{"formula": "Mn2YBiO6", "sg": "R3, no. 146", "case": "using the Mg2YBiO6 cell parameters", "xc": "PBEsol+U", "largest on-site spin moment [μB]": 4.216}
{"formula": "RhCu2In", "sg": "I-4m2, no. 119", "xc": "HSE06", "calculated electronic band gap [eV]": 0.00}
{"formula": "YGa2Ge2", "sg": "I4/mmm, no. 139", "xc": "PET-OMAD-S (machine-learned potential)", "remark": "doubtful: the cell is unstable against strain in DFT", "elastic constant C11 [GPa]": 78.10, "elastic constant C12 [GPa]": 73.67, "elastic constant C13 [GPa]": 55.31, "elastic constant C33 [GPa]": 130.0, "elastic constant C44 [GPa]": 5.40}
{"formula": "SiSH2", "sg": "Cm, no. 8", "xc": "rVV10", "average volume per atom [Å³/atom]": 17.5}